{"compound": "gaseous CoF(CO)2", "system": "name: dicarbonylfluorocobalt", "method": "binary-encounter-Bethe (BEB) theory on G0W0 levels//ωB97X-D3(BJ)", "remark": "not checked against measurements", "Maxwellian-averaged ionization rate coefficient at an electron temperature of 2 eV [m³/s]": 1.9e-16, "Maxwellian-averaged ionization rate coefficient at an electron temperature of 3 eV [m³/s]": 1.5e-15, "Maxwellian-averaged ionization rate coefficient at an electron temperature of 5 eV [m³/s]": 1e-14, "Maxwellian-averaged ionization rate coefficient at an electron temperature of 10 eV [m³/s]": 5.9e-14}
{"compound": "HCl-mediated oxidation of the Si-H linkage of cluster SiH2(GeH3)-H (SiGe model) by H2O2 in H2O", "system": "3 additional explicit water molecules, 1 M preassociated etchant, single-step oxidation", "method": "ωB97M-V/SMD//B3LYP-D4", "remark": "this method missed its lab check; probably too high, as this functional overestimates saddles with a long O-O bond", "electronic energy of the transition state relative to the separated reactants (Si-O forms, H-O forms, Si-H breaks, O-O breaks and H transfer) [kJ/mol]": 107.8}
{"compound": "wurtzite GaN", "space_group": "P63mc", "system": "Mn on Ga's site next to a vacancy of N, net spin 5 μB at charge 0 and 4 μB at charge -1", "method": "HISS", "remark": "such values missed their lab check", "vertical excitation energy from the defect level to the CBM, initial charge state -1 [eV]": 1.23, "vertical luminescence energy for valence-band hole capture, initial defect charge -1 [eV]": 2.82}
{"compound": "amorphous In-Zn oxide (In:Zn = 2:1)", "system": "In atom (bonded to 6 O; 3.99 Å from the defect) at an O vacancy holding one H (charge -1; as H on metal; the missing O was bonded to 3 In and 1 Zn; nearest metals In at 1.8 Å, In at 2.3 Å, Zn at 2.7 Å, In at 3.7 Å and In at 3.8 Å)", "method": "HSE06 on r²SCAN geometries", "remark": "such values missed their lab check, which had only other elements; a learned potential made the glass; it may ionize in a larger cell; metals trap two of the electrons, and in HSE06 such forms are almost never as stable as charge +1", "QCC C_Q for In-115 [MHz]": 207}
{"compound": "S adatom on Mg(0001)", "method": "transition-state theory on r²SCAN+rVV10", "remark": "this method missed its lab check on barriers", "single-path hopping rate in the most favorable direction at 25 °C [s⁻¹]": 1e+08, "single-path hopping rate in the most favorable direction at 100 °C [s⁻¹]": 9e+08, "single-path hopping rate in the most favorable direction at 250 °C [s⁻¹]": 1.1e+10, "single-path hopping rate in the most favorable direction at 400 °C [s⁻¹]": 4.3e+10}
{"compound": "gallium zinc oxide (amorphous, 2 Ga per 1 Zn)", "system": "O atom (bonded to 3 Ga at 1.86 to 1.95 Å) (the lower in coupling of 2 such), quenched, defect-free, sample ID 5", "method": "LAK on r²SCAN geometries", "remark": "such values missed their lab check; a learned potential made the glass", "¹⁷O C_Q [MHz]": 4.42}
{"compound": "chlorine-terminated monoclinic HfO2(-111) with 2.3 terminal and 6.9 bridging Cl atoms per square nanometre", "system": "surface Hf atom (bonded to 5 O and Cl, and to F of the adsorbate; 2.8 Å below the adsorbate-free surface's top heavy atom) beside reacted HF (split into F (on Hf) and H (on Cl)), coverage 0.76 × 10¹⁴ cm⁻²", "method": "PBEsol ΔSCF on r²SCAN+rVV10 geometries", "remark": "its lab check passed, but had no case like this; its calibration, in a metal, may not carry over; other products may be lower; less sure for a transition metal in a compound", "Hf 4f7/2 BE (vs. E_vac of the adsorbate-free surface, one-point calibration to experiment) [eV]": 22.75}
{"compound": "borophosphosilicate glass with a 3:2:14 molar ratio of boron to phosphorus to silicon (model composition Si28B6P4O75)", "system": "reaction Si-O + CH3OH → Si-OCH3 + H-O of one molecule with one Si-O bond, r(Si–O) = 1.63 Å, θ(Si–O–P) = 151°, one bond selected for low ETS, attacked Si CN = 4 (O), leaving O CN = 1 (P) + 1 (Si)", "method": "r²SCAN on r²SCAN+rVV10 geometries", "remark": "not checked against measurements; the glass is a bond-switching model", "ΔE(free molecule + empty glass → pre-reaction complex) [eV]": -0.27}
{"compound": "a-HfO2 on a-InGa3Zn2O8", "system": "O atom (bonded to 1 H at 1.00 Å and 3 Hf at 2.17 to 2.31 Å; bonded to the added H; 3.3 Å into the amorphous HfO2 from the interface) at an O vacancy with added 2 H (charge +4; 1.0 Å into the amorphous HfO2 from the interface) in a stack", "method": "HSE06 ΔSCF", "remark": "atoms' shifts narrowly missed their lab check; one small model of the interface; includes a wider rearrangement of the stack; the passivant doesn't stay bonded at the defect", "O 1s binding energy shift relative to the average inside the defect-free amorphous HfO2 [eV]": 2.05}
{"compound": "reaction of GaF2(H2O)–NHGa(OH)2(H2O) (model compound for GaN) with HF and the H3O⁺ ion that cleaves the Ga–N linkage in water", "system": "3 additional explicit water molecules, 1 M preassociated etchant, incoming ligand binds to the metal first", "method": "LC-ωPBE-D3(BJ)/SMD//B3LYP-D4", "remark": "this method missed its lab check; the metal has fewer neighbors than in many solids, so may react far more easily than its film; the metal may hold too few waters; ωB97M-V's barriers on metals are below measured ones; forms with a further bridge, which can be much lower, were left out", "Gibbs free energy barrier at 25 °C (largest rise from the reactants or any preceding minimum) [kJ/mol]": 66.3, "base-10 logarithm of the per-bond Eyring rate in s⁻¹ at 25 °C and a pre-associated etchant concentration of 1 mol L⁻¹": 1.2}
{"compound": "the gas-phase ion-pair formation e⁻ + SeCl(NEt2) → Se(NEt2)⁺ + Cl⁻ + e⁻", "method": "B2GP-PLYP-D3(BJ)//ωB97X-D3(BJ)", "remark": "not checked against measurements", "thermochemical threshold Eth(0 K) [eV]": 6.37}
{"compound": "a shorted capacitor of polar (Pca21) Hf0.5Zr0.5O2 (001) between W(110) electrodes", "system": "8 cation planes thick, ordered alloy, bcc W strained to fit the film, abrupt single-domain model, polarization counted from cubic fluorite, with Ru in place of the metal of the electrode's first plane at its top interface, polarized away from the top interface, at the interface that the polarization points away from", "method": "r²SCAN+rVV10", "remark": "not checked against measurements", "interfacial O–Ru contact density (O in the film, Ru in the electrode) [per nm²]": 13.9, "minimum d(O–Ru) across the interface (film O, electrode Ru) [Å]": 1.97, "average length of interfacial contacts between O atoms of the film and Ru atoms of the electrode [Å]": 2.09, "interfacial Hf–Ru contact density (Hf in the film, Ru in the electrode) [per nm²]": 10.1, "minimum d(Hf–Ru) across the interface (film Hf, electrode Ru) [Å]": 2.91, "average length of interfacial contacts between Hf atoms of the film and Ru atoms of the electrode [Å]": 3.34}
{"compound": "bare TiN(100)", "system": "C atom (in C2H5; bonded to 2 H and C, and to Ti of the surface) of the adsorbed product of the step ZnEt2 → ZnEt* + Et*, coverage 0.86 per nm²", "method": "PBEsol ΔSCF on r²SCAN+rVV10 geometries", "remark": "not checked against measurements; the product may have lower forms", "ΔBE (C 1s, adsorbate-free surface WF added) vs. C bonded to 3 H and C in DEZn gas [eV]": -4.25}
{"compound": "indium gallium oxide (amorphous, 1 In per 5 Ga)", "system": "O atom (bonded to 3 Ga; 3.46 Å from the defect) at an O vacancy (charge +2; the missing O was bonded to 3 Ga; nearest metals Ga at 1.9 Å, Ga at 2.2 Å, Ga at 2.8 Å, Ga at 3.0 Å and Ga at 3.3 Å)", "method": "DFT (r2SCAN)", "remark": "such values missed their lab check; a learned potential made the glass; includes a lasting rearrangement of the glass", "¹⁷O C_Q [MHz]": 5.89, "EFG asymmetry parameter η": 0.47}
{"compound": "amorphous In-Ga-Zn oxide (In:Ga:Zn = 3:1:2)", "system": "O atom (bonded to 3 In and 1 Zn; 3.16 Å from the defect) at an O vacancy holding two H (charge 0; as two H on metals; the missing O was bonded to 4 In; nearest metals In at 2.1 Å, In at 2.2 Å, In at 2.5 Å, In at 2.5 Å and Ga at 3.6 Å)", "method": "DFT (r2SCAN)", "remark": "not checked against measurements; a learned potential made the glass; with the core hole its sign may differ", "initial-state ΔBE(O 1s) vs. the O mean in the defect-free film [eV]": 0.29, "initial-state ΔBE(O 1s) vs. the same atom without the defect [eV]": 0.07}
{"compound": "2H-AlN", "system": "scandium–nitrogen complex (Sc_Al–N_i), charge +2, spin 1/2, about Cs symmetry, nucleus: Sc with 6 N at 2.00 to 2.34 Å, part of the defect, 2.33 Å from the atom with the most spin", "method": "hybrid DFT (HSE06)", "remark": "not checked against measurements", "CQ(⁴⁵Sc) [MHz]": -46.2, "EFG asymmetry parameter η": 0.04}
{"compound": "reactant complex of the gas-phase abstraction Pt(CH3)3Cp + O → Pt(CH2)(CH3)2Cp + OH", "system": "on the triplet surface", "method": "ωB97M-V//ωB97X-D3(BJ)", "remark": "not checked against measurements", "H − H(separated reactants) at 298 K [kJ/mol]": -12.0}
{"compound": "CH3C(CH3)C(CH3)CH3(ads) → CH3C(CH2)C(CH3)CH3(ads) + H(ads) on RuAl(110) with mixed Al/Ru termination", "method": "RPBE//rev-vdW-DF2", "TS energy vs. gas-phase reactant [eV]": 0.79}
{"compound": "Co2Si", "space_group": "Pnma, #62", "system": "randomly located silicon vacancy defects (V_Si), defect concentration 6.2 per 100 sites overall, 19% on the Si sublattice, FM starting configuration, frozen lattice, orientationally averaged, 1/ρ = 1/ρ_↑ + 1/ρ_↓", "method": "PBEsol + Kubo-Greenwood", "remark": "may be somewhat high, as the method gives the perfect crystal a resistivity too; spin mixing could raise it; unreliable and perhaps mostly an artifact, as the method gives even the perfect crystal a sizable resistivity; the host has few or slow carriers, so it may be off severalfold; any ferromagnetism of this host is weak, and may not be real; not fully relaxed", "residual (zero-temperature) resistivity [micro-ohm cm]": 117, "specific residual resistivity of the defects ρ0/c [μΩ cm per % of sites]": 19}
{"compound": "clean rutile TiO2(110) surface", "system": "N atom (in H3N2; bonded to 2 H and N, and to Ti of the surface) of the adsorbed product of the step N2H4 → NHNH2* + H* (N2H4 dissociates at a bond to H), coverage 0.87 × 10¹⁴ cm⁻²", "method": "HSE06 ΔSCF on r²SCAN+rVV10 geometries", "remark": "not checked against measurements; the product may have lower forms", "N 1s binding energy minus that of N bonded to 2 H and N in gaseous N2H4 [eV]": 0.50}
{"compound": "wurtzite BeO with Zn on 16.7% of the cation sites", "system": "stress-free, one quasi-random Be40Zn8O48 cell, lowest unconstrained path found for polarization reversal in 48 formula units", "method": "HSE06 on r²SCAN+rVV10 geometries", "calculated electronic band gap (at the transition state) [eV]": 6.47}
{"compound": "HfO2 in the tetragonal P42/nmc structure with Se substituted on 3.12% of the anion sites", "system": "Hf32O62Se2 supercell, zero stress", "method": "DFT (PBEsol)", "remark": "not checked against measurements; the tetragonal cell is distorted, and is tetragonal only on average", "pseudocubic short-axis length [Å]": 5.106, "middle pseudocubic lattice parameter [Å]": 5.128, "longest pseudocubic lattice parameter [Å]": 5.268}
{"compound": "cubic BN", "system": "interstitial aluminum (Al_i), 1E20 defects/cc, defect charge +1, free-carrier scattering off", "method": "PBEsol (partly with r²SCAN force constants) + T-matrix and Boltzmann transport", "remark": "the same calculation in r2SCAN missed its lab check on dopants that give free carriers; the defect's scattering is probably a little low; from a small supercell, whose images affect the defect strongly", "κL reduction at room temperature [%]": 75, "1/κ_defective − 1/κ_pristine at room temperature [m K/kW]": 3.4}
{"compound": "amorphous In-Zn oxide (In:Zn = 1:5)", "system": "O atom (bonded to 1 In and 3 Zn at 1.89 to 2.16 Å), defect-free, quenched sample 4", "method": "r²SCAN with semicore states", "remark": "such values missed their lab check; a learned potential made the glass", "¹⁷O C_Q [MHz]": 2.24}